crystal, space group, system, method, remark, result
Mg4ZrN4, P-43m, +1% (001) biaxial strain, GGA-PBE, -, volume 14 Å³/atom
NaCrN2, I-42d, -, AM05, -, calculated band gap 0.0 eV
In2CuSn, C2/m, -, GGA-PBE, doubtful: it includes the strain energy of another functional's geometry, energy of formation 0.1 eV/atom
ThPtSn, F-43m, -, LDA, -, calculated smallest direct gap 0.680 eV
Fe3NiP, Pm-3m, -, GGA-PBEsol, -, largest spin moment on one atom 2.068 μB
W4Ta3, C2/m, -, GGA-PBEsol, -, density 18.50 g/cm³; mean distance to the nearest neighbour 2.756 Å; lattice constant a 9.584 Å; lattice constant b 4.532 Å; lattice constant c 5.310 Å; β of the conventional cell 95.91 °
Ba2LaCu3O7, Pmmm, -, r²SCAN, -, longest distance from Ba to its first shell of neighbours 2.952 Å
ordered Hf0.75Zr0.25N, C2/m, "ε_[001] = +2%, uniaxial", GGA-PBEsol, -, volume 12 Å³/atom
Ge6TeSe5, Cm, "ε_[001] = +2.4%, uniaxial", HSE06@PBE, "doubtful: the k-points may have missed a band edge, or a crossing of bands", calculated band gap 0.7 eV
CuIr, P4/mmm, -, GGA-PBEsol, -, volume 13 Å³/atom
Y2BiNbO7, Imma, -, GGA-PBE, -, density 6.338 g/cm³; mean distance to the nearest neighbour 2.123 Å; lattice constant a 7.471 Å; lattice constant b 7.661 Å; lattice constant c 10.83 Å; mean distance from the Nb site to its 6 nearest neighbours 1.982 Å
ZnAl2SiO6, P-3m1, -, optB88-vdW, doubtful: it includes the strain energy of another functional's geometry, energy of formation -2.7 eV/atom